## Pd<sub>2</sub>Pb<sub>3</sub> (P-3m1)
PET-MAD-S 1.6 (machine-learned potential) results
elastic constant C44: 17.70 GPa
Poisson's ratio (Hill average): 0.410
longitudinal speed of sound in a polycrystal: 2.699 km/s
transverse speed of sound in a polycrystal: 1.056 km/s
elastic Debye temperature: 123.5 K

## hexagonal CdTe
MACE-MPA-0+D3(BJ) (machine-learned potential) results
elastic constant C44: 8.67 GPa
Poisson's ratio (Hill average): 0.376
longitudinal speed of sound in a polycrystal: 3.021 km/s
transverse speed of sound in a polycrystal: 1.345 km/s
elastic Debye temperature: 138.0 K
measured: CdTe (F-43m): Poisson's ratio 0.4, Debye temperature 164 K (from elastic constants); CdTe (zincblende, F-43m): longitudinal speed of sound 3.4 km/s (300 K), transverse speed of sound 1.7 km/s (300 K)